When Pd2BiTe (space group P-6m2) (-2.4% uniaxial strain along [1-100]) is calculated with BLYP, the DOS within ~0.2 eV of EF is 0.494 states/eV per atom and the average vF is 5.957 10⁵ m/s. When tetragonal Cr2B (space group #140) (+2% uniaxial strain along [001]) is calculated with LDA, the reflectance R at λ = 589 nm is 59.49 %, the index of refraction n for 589 nm light is 3.719, the Im(ñ) at 589 nm is 3.802, the index of refraction n for 193 nm light is 1.313 and the Im(ñ) at 193 nm is 2.361. When layered hexagonal MgMoN2 (+1.5% shear strain between [11-20] and [0001]) is calculated with HSE06+BSE, the median optical transition energy is 4.526 eV. We ran r2SCAN+D3(BJ) on trigonal Zr3TeS5 (space group #157) and found that its computed bandgap is 0.90 eV.